| crystal | case | functional | C 2p contribution to the orbital from which the electron is removed in vertical ionisation [%] | H 1s contribution to the orbital from which the electron is removed in vertical ionisation [%] | La 5d contribution to the orbital from which the electron is removed in vertical ionisation [%] | root-mean-square orbital radius r_rms of the electron removed by vertical ionization [angstrom] |
|---|---|---|---|---|---|---|
| gaseous LaH(iPr)2 | name: hydridodiisopropyllanthanum | ωB97M-V//ωB97X-D3(BJ) | 65 | 14 | 12 | 2.5 |